Q: What does r2SCAN give for an extra Be atom in amorphous Ta4N (relaxed from the largest voids, mean over sites) (remark: a learned potential made the glass)?
A: The magnetic moment of Be at the easiest hop's saddle is 0 μ_B and the d_min(Be–X), X = any atom, at the lowest-energy-barrier saddle point is 2.10 Å.